{"compound": "gas-phase reaction Pt(MeCp)Me3 + H2 → PtHMe3 + MeCpH", "method": "transition-state theory on CCSD(T)//PBE0-D3(BJ)", "remark": "not checked against measurements; the saddle lies below the separated products; a species has a lower, rearranged form; oxidative addition wasn't searched", "log10 of the rate per molecule in s⁻¹ under 100 Pa of the co-reactant (200 °C)": -15.0, "log10 of the rate per molecule in s⁻¹ under 100 Pa of the co-reactant (300 °C)": -11.7, "log10 of the rate per molecule in s⁻¹ under 100 Pa of the co-reactant (400 °C)": -9.4}
{"compound": "LuAgPb", "space_group": "P-62m, #189", "system": "r2SCAN structure", "method": "HSE", "mean Fermi velocity [×10⁵ m/s]": 5.24}